According to DFT (r2SCAN), BaZnF₆ (space group R3̄m, #166) has a bulk modulus of 56 GPa.